Calculated properties

With r2SCAN meta-GGA, we obtain for La₃RhAg₂ (space group Cmmm) an electrons per atom (filled shells, Ag 4d) of 9.7 and a band centre from the Fermi level (filled shells, Ag 4d) of -5.14 eV. With r²SCAN+rVV10, we obtain for CsNaZrSe₃ (space group Cmcm) a mean Bader charge (Cs) of 0.82 e, a mean Bader charge (Na) of 0.85 e, a mean Bader charge (Zr) of 1.99 e and a mean Bader charge (Se) of -1.22 e. Calculations on Rb₅ErMo₄O₁₆ (space group P2/c) with r2SCAN meta-GGA yield a mean Bader basin volume (Rb) of 25.6 Å³, a mean Bader basin volume (Er) of 13.1 Å³, a mean Bader basin volume (Mo) of 11.1 Å³ and a mean Bader basin volume (O) of 17.9 Å³. With r2SCAN meta-GGA, we obtain for Sr2ZnGa3 (space group Cm) a shear modulus of 34.7 GPa, a Young's modulus of 83.3 GPa, a Poisson ratio of 0.20, a density of 5.32 g/cm³, a hydrostatic bulk modulus of 46.1 GPa and a universal anisotropy index of 0.48. Calculations on Au6GaSn2 (space group C2/m) with r2SCAN meta-GGA yield an absorption of a small sphere in water (400 to 700 nm) of 15 μm²/μm³ and an absorption of a small sphere in water (700 to 1350 nm) of 3.6 μm²/μm³. Calculations on MgHfNi2 (space group P4/mmm) with r2SCAN meta-GGA yield a quadrupole coupling size (Hf) of 286 MHz, a highest NQR line (Hf) of 61.3 MHz, a field gradient Vzz (Ni) of -1.60 ×10²¹ V/m², a field gradient's asymmetry (Ni) of 0.00, a quadrupole coupling size (Ni) of 6.25 MHz and a highest NQR line (Ni) of 3.12 MHz. With HSE06 hybrid DFT, we obtain for KErSnI₆ (space group P312) (remark: 4f levels left out) a calculated band gap of 3.63 eV. With r²SCAN+rVV10, we obtain for MgZnTeSe (space group R3m) a distance to the next valence band of 0.00 eV.